LDA gives a neutral Ga-on-Al antisite in a sheet of GaAlS3 (20-atom cell, from the pure elements) (remark: doubtful: it includes the strain energy of another functional's geometry) a formation energy E_f of 1.46 eV.
LDA predicts that AuPtCuCa6 (P312, #149) (remark: doubtful: it includes the strain energy of another functional's geometry) has a heat of formation of -0.38 eV/atom.
HSE06 predicts that the (10-10) surface plane of Pt5Mo (P-62m, #189) (film thickness 16.6 Å) (remark: doubtful: it includes the strain energy of another functional's geometry) has a surface energy of 2.08 J m-2.
LDA predicts that Fe2Mg (P63/mmc, #194) has a density of states within about 0.4 eV of the Fermi energy of 1.060 states/eV per atom, a spin polarization near the Fermi level of -20.47 % and a max. atomic spin moment ms of 2.137 μB.
AM05 predicts that Mg2GaGe (P21/m) has a density of states within about 0.2 eV of the Fermi energy of 0.220 states/eV per atom.
HSE06 predicts that a (010)-cut slab of Hg4BeTe5 (thickness t ≈ 9 Å (ordered-cell indices), S substitution at the outermost Te sites) has a computed direct gap Eg,dir of 1.226 eV.
PBEsol gives the (110) surface plane of BiAgF4 (I41md, #109) (film thickness 10.8 Å) a CBM depth below vacuum of 3.79 eV.
r2SCAN predicts that the (100) surface plane of ZnNaAsO4 (I-4, #82) (film thickness 5.1 Å) has a surface energy of 0.41 J m-2.
LDA gives Heusler SnCo2Mn a density of states within about 0.4 eV of the Fermi energy of 0.525 states/eV per atom and a max. atomic spin moment ms of 3.027 μB. In the lab, it shows an ordered moment of 3.6 μB (L2_1, for Mn).
HSE06 gives neutral antisite Si on the Ge sublattice (SiGe) (site 3 of 3) in ordered Ge0.1875Si0.8125 (Pmm2, #25) (32-site supercell) a computed maximum bandgap in the neighbourhood of the Fermi energy of 1.029 eV and a computed energy of the lowest unoccupied state relative to the highest occupied state of 1.029 eV.
optPBE-vdW predicts that a Ge substitutional on Al (Ge(Al)) (next to 8 Al and 4 V) in Al2V (Fddd, #70) (1 of 32 replaced) (remark: doubtful: it includes the strain energy of another functional's geometry) has a substitution energy of 0.53 eV.
HSE06 gives the (110) surface plane of Nb2Ba2O7 (C2/m, #12) (film thickness 6.2 Å) a computed energy band gap of 5.36 eV.
vdW-DF2 predicts that CdHgS2 (I-42d) has a computed energy of the lowest unoccupied state relative to the highest occupied state of 0.107 eV.
SG4 predicts that CsTe (Pbam, #55) has a mh* (harmonic average over directions) of 0.556 mₑ.
SOGGA gives the (100) surface plane of ScSr2O3F (P4/nmm, #129) (film thickness 8.0 Å) a valence band maximum below the vacuum level of 4.51 eV.
BLYP predicts that Ir substituting for Co in ScHfRuCo (F-43m) (1 in 8) has a density of states within about 0.4 eV of the Fermi energy of 0.463 states/eV per atom, a spin polarization near the Fermi level of 11.61 % and a max. atomic spin moment ms of 0.448 μB.
PBEsol gives a vanadium substitutional on Zr in ZrBaO3 (I4/mcm, #140) (1 of 8 replaced) a substitution energy of 3.50 eV.
r2SCAN predicts that Cd substituting for Zn (4-fold site) in Y2AgZn3Ga4 (P-4m2) (1 in 12) has a substitution energy of 0.28 eV.
HSE06 gives the (010) surface of Sr2AlGeP (P21/m) (16.9 Å film) a computed direct gap Eg,dir of 0.815 eV.
AM05 predicts that a neutral C-site vacancy (VC) (next to 6 Ti) in Al2TaTi5C4 (P-3m1, #164) (48 atoms per supercell, pure elements as reference) (remark: doubtful: it includes the strain energy of another functional's geometry) has a formation energy E_f of 2.34 eV.
PBEsol predicts that a Mg substitutional on Sc (MgSc) in C15 Ni2Sc (1 of 8 replaced) (remark: doubtful: the average over energy may be far from the value at the Fermi level itself, and can even change the other way) has a density of states within about 0.4 eV of the Fermi energy of 0.826 states/eV per atom.
r2SCAN predicts that GaAl3Mg2O8 (Cm, #8) has a mean atomic volume of 9.6 Å³ per atom.
rev-vdW-DF2 predicts that an As substitutional on Te (AsTe) (site 2 of 4) in ZrHf3Se4Te4 (P3m1, #156) (1 of 12 replaced) has a density of states within about 0.4 eV of the Fermi energy of 0.268 states/eV per atom.
r2SCAN+D3(BJ) gives a neutral In-site vacancy (VIn) in Hf2InCuO6 (R3, #146) (40-site supercell) (remark: doubtful) a total spin moment ms of the cell of 3 μB and a max. atomic spin moment ms of 0.609 μB.
PBEsol predicts that the (100) surface plane of Zn2Ge3O8 (C2/m, #12) (film thickness 14.4 Å) has a valence band maximum below the vacuum level of 6.55 eV.
r2SCAN+D3(BJ) predicts that the (10-11) surface of CaHfO3 (R-3) (9.1 Å film) has a surface energy of 1.62 J m-2.
v2-sregTM predicts that CaMg2Al2N4 (Cm) has an energy at which optical absorption first reaches 10 per micrometre of 3.634 eV, a reflectivity R(λ = 589 nm) of 17.05 %, a n at 589 nm of 2.407, an extinction coefficient k at 589 nm of 0.000, a n at 193 nm of 2.100 and an extinction coefficient k at 193 nm of 1.184.
PET-OMat-S (machine-learned potential) gives a neutral Ga vacancy in Ag2GaGeTe4 (I-4) (32-atom cell, from the pure elements) a formation energy E_f of 0.50 eV.
AM05 predicts that NbS (P3m1) has a density of states within about 0.4 eV of the Fermi energy of 0.596 states/eV per atom.
HISS predicts that a 2D sheet of Au2SnF8 (P-1, #2) (thickness of 2 layers) (remark: doubtful) has a mh* (harmonic average over directions) of 5.194 mₑ.
SCAN gives As substituting for Se (next to 3 Bi) in Ba2Bi2Se5 (P-3m1) (1 in 20) a total spin moment ms of the cell of 0.998 μB and a max. atomic spin moment ms of 0.272 μB.
HSE12s gives Al2In6GaScN10 (C2, #5) an energy relative to the composition-weighted average of ScIn3AlN5 and GaIn3AlN5 in their Imm2 forms of 1.955 meV/atom.